{"compound": "aqueous conversion of [Ca(C2H4NO2)(H2O)5]⁺ (pentagonal bipyramidal, singlet, ligand bound by 2 carboxyl O) to [Ca(C2H4NO2)(H2O)6]⁺ (capped trigonal prismatic, singlet, ligand bound by 1 carboxyl O)", "system": "balanced by liquid water; ligand, in any protonation state: glycinate", "method": "ωB97M-V/SMD//B3LYP-D4 with 12 explicit outer waters and a learned potential's vibrations", "remark": "not checked against measurements; unsure by about 10 kJ/mol", "standard-state Gibbs free energy change (25 °C) [kJ mol⁻¹]": 7.0}